{"compound": "CuAl2-type Ta₂Ni", "method": "DFT-HSE06", "elastic constant C33 [GPa]": 421.5, "elastic constant C44 [GPa]": 107.7, "Hill-averaged Poisson ratio": 0.317, "longitudinal wave velocity of the polycrystalline aggregate [km s⁻¹]": 4.901, "polycrystalline transverse sound velocity [km s⁻¹]": 2.536, "θD^el [K]": 339.4}
{"compound": "NbCo₃", "space_group": "R3̄m, rhombohedral", "method": "DFT-PBEsol", "elastic constant C33 [GPa]": 495.4, "elastic constant C44 [GPa]": 122.3, "Hill-averaged Poisson ratio": 0.280, "longitudinal wave velocity of the polycrystalline aggregate [km s⁻¹]": 6.780, "polycrystalline transverse sound velocity [km s⁻¹]": 3.750, "θD^el [K]": 550.5}
{"compound": "Hf₃Fe₂In", "space_group": "P4/mmm, tetragonal", "method": "DFT-PBEsol", "elastic constant C33 [GPa]": 210.2, "elastic constant C44 [GPa]": 59.84, "Hill-averaged Poisson ratio": 0.290, "longitudinal wave velocity of the polycrystalline aggregate [km s⁻¹]": 4.292, "polycrystalline transverse sound velocity [km s⁻¹]": 2.335, "θD^el [K]": 301.3}
{"compound": "MgZr₂Ti", "space_group": "P4/mmm, tetragonal", "method": "DFT-PBEsol", "elastic constant C33 [GPa]": 95.09, "elastic constant C44 [GPa]": 53.12, "Hill-averaged Poisson ratio": 0.296, "longitudinal wave velocity of the polycrystalline aggregate [km s⁻¹]": 5.015, "polycrystalline transverse sound velocity [km s⁻¹]": 2.700, "θD^el [K]": 325.8}
{"compound": "NbCoP", "space_group": "P6̄2m, hexagonal", "method": "DFT-PBEsol", "elastic constant C33 [GPa]": 374.0, "elastic constant C44 [GPa]": 147.8, "Hill-averaged Poisson ratio": 0.289, "longitudinal wave velocity of the polycrystalline aggregate [km s⁻¹]": 7.181, "polycrystalline transverse sound velocity [km s⁻¹]": 3.912, "θD^el [K]": 559.4}
{"compound": "CoNi2InSb", "space_group": "P-6m2", "method": "DFT-PBEsol", "elastic constant C33 [GPa]": 271.4, "elastic constant C44 [GPa]": 54.53, "Hill-averaged Poisson ratio": 0.327, "longitudinal wave velocity of the polycrystalline aggregate [km s⁻¹]": 4.975, "polycrystalline transverse sound velocity [km s⁻¹]": 2.525, "θD^el [K]": 341.1}
{"compound": "BaYPt2P2", "space_group": "P-3m1", "method": "DFT-PBEsol", "elastic constant C33 [GPa]": 133.8, "elastic constant C44 [GPa]": 39.75, "Hill-averaged Poisson ratio": 0.320, "longitudinal wave velocity of the polycrystalline aggregate [km s⁻¹]": 4.308, "polycrystalline transverse sound velocity [km s⁻¹]": 2.215, "θD^el [K]": 267.9}
{"compound": "Rb2TiCl4Br2", "space_group": "I4/mmm", "method": "DFT-PBEsol", "elastic constant C33 [GPa]": 18.50, "elastic constant C44 [GPa]": 8.63, "Hill-averaged Poisson ratio": 0.275, "longitudinal wave velocity of the polycrystalline aggregate [km s⁻¹]": 2.563, "polycrystalline transverse sound velocity [km s⁻¹]": 1.429, "θD^el [K]": 154.9}
{"compound": "Sn₃PtS₈", "space_group": "P3̄m1, trigonal", "method": "rVV10", "elastic constant C33 [GPa]": 33.86, "elastic constant C44 [GPa]": 12.55, "highest zone-center phonon frequency of the computed cell [1/cm]": 311.6, "formation energy referenced to the P3̄m1 phases of SnS₂ and PtS₂ [meV atom⁻¹]": -19.88, "Hill-averaged Poisson ratio": 0.252}
{"compound": "SrAgCu", "space_group": "I-4m2", "method": "DFT-PBEsol", "elastic constant C33 [GPa]": 89.28, "elastic constant C44 [GPa]": 19.52, "Hill-averaged Poisson ratio": 0.337, "longitudinal wave velocity of the polycrystalline aggregate [km s⁻¹]": 3.540, "polycrystalline transverse sound velocity [km s⁻¹]": 1.756, "θD^el [K]": 203.9}
{"compound": "YZrCu₄Si₄", "space_group": "P4/mmm, tetragonal", "method": "DFT-PBEsol", "elastic constant C33 [GPa]": 240.3, "elastic constant C44 [GPa]": 95.32, "Hill-averaged Poisson ratio": 0.263}
{"compound": "CuAl₂PSe₂", "space_group": "F222, orthorhombic", "method": "DFT-PBEsol", "remark": "doubtful: it relaxed to a cell whose proportions differ from the given one's by over 8%", "elastic constant C33 [GPa]": 104.6, "elastic constant C44 [GPa]": 42.07, "Hill-averaged Poisson ratio": 0.316, "longitudinal wave velocity of the polycrystalline aggregate [km s⁻¹]": 5.492, "polycrystalline transverse sound velocity [km s⁻¹]": 2.847, "θD^el [K]": 343.3}
{"compound": "TaV2Co5", "space_group": "I4/mmm", "method": "DFT-PBEsol", "elastic constant C33 [GPa]": 385.6, "elastic constant C44 [GPa]": 147.5, "Hill-averaged Poisson ratio": 0.310, "longitudinal wave velocity of the polycrystalline aggregate [km s⁻¹]": 6.254, "polycrystalline transverse sound velocity [km s⁻¹]": 3.281, "θD^el [K]": 485.0}
{"compound": "LaIrCoP₂", "space_group": "I4̄m2, tetragonal", "method": "DFT-PBEsol", "elastic constant C33 [GPa]": 149.6, "elastic constant C44 [GPa]": 34.27, "Hill-averaged Poisson ratio": 0.326}
{"compound": "Ag₂RhCl₆", "space_group": "R3̄, rhombohedral", "method": "rVV10", "elastic constant C33 [GPa]": 28.84, "elastic constant C44 [GPa]": 6.50, "Hill-averaged Poisson ratio": 0.369}
{"compound": "PdRhNi₂AsP", "space_group": "P4mm, tetragonal", "method": "DFT-r2SCAN", "elastic constant C33 [GPa]": 346.8, "elastic constant C44 [GPa]": 26.95, "formation energy referenced to the P4mm phases of Rh₂Ni₂AsP and Pd₂Ni₂AsP [meV atom⁻¹]": 10.90, "Hill-averaged Poisson ratio": 0.408}
{"compound": "Ru₃Rh", "space_group": "P6̄m2, hexagonal", "method": "DFT-PBEsol", "elastic constant C33 [GPa]": 659.0, "elastic constant C44 [GPa]": 164.1, "Hill-averaged Poisson ratio": 0.262}
{"compound": "Mg3Y2Cu", "space_group": "P63/mmc", "method": "DFT-PBEsol", "elastic constant C33 [GPa]": 78.91, "elastic constant C44 [GPa]": 23.35, "Hill-averaged Poisson ratio": 0.327, "longitudinal wave velocity of the polycrystalline aggregate [km s⁻¹]": 4.487, "polycrystalline transverse sound velocity [km s⁻¹]": 2.276, "θD^el [K]": 268.7}
{"compound": "WPt5Zn4", "space_group": "P4/mmm", "method": "DFT-PBEsol", "elastic constant C33 [GPa]": 277.2, "elastic constant C44 [GPa]": 94.45, "Hill-averaged Poisson ratio": 0.319, "longitudinal wave velocity of the polycrystalline aggregate [km s⁻¹]": 4.498, "polycrystalline transverse sound velocity [km s⁻¹]": 2.318, "θD^el [K]": 319.0}
{"compound": "Zr5Ti3N8", "space_group": "P4/mmm", "method": "DFT-PBEsol", "elastic constant C33 [GPa]": 592.7, "elastic constant C44 [GPa]": 135.7, "Hill-averaged Poisson ratio": 0.237}
{"compound": "Nb2Rh9Zn", "space_group": "P4/mmm", "method": "DFT-HSE06", "elastic constant C33 [GPa]": 378.6, "elastic constant C44 [GPa]": 170.5, "Hill-averaged Poisson ratio": 0.273}
{"compound": "LiFeTi₂O₆", "space_group": "R3, rhombohedral", "method": "DFT-PBEsol", "remark": "not the ground state", "elastic constant C33 [GPa]": 247.5, "elastic constant C44 [GPa]": 57.67, "maximum local spin moment [μ_B]": 3.813, "Hill-averaged Poisson ratio": 0.300, "longitudinal wave velocity of the polycrystalline aggregate [km s⁻¹]": 7.705, "polycrystalline transverse sound velocity [km s⁻¹]": 4.119}
{"compound": "Pt₂ZnGa₂", "space_group": "P3̄m1, trigonal", "method": "DFT-HSE06", "elastic constant C33 [GPa]": 271.8, "elastic constant C44 [GPa]": 48.16, "Hill-averaged Poisson ratio": 0.344}
{"compound": "Ag₂CuSbTe₄", "space_group": "I4̄2m, tetragonal", "method": "DFT-PBEsol", "elastic constant C33 [GPa]": 60.51, "elastic constant C44 [GPa]": 18.00, "Hill-averaged Poisson ratio": 0.400, "longitudinal wave velocity of the polycrystalline aggregate [km s⁻¹]": 3.234, "polycrystalline transverse sound velocity [km s⁻¹]": 1.322, "θD^el [K]": 142.9}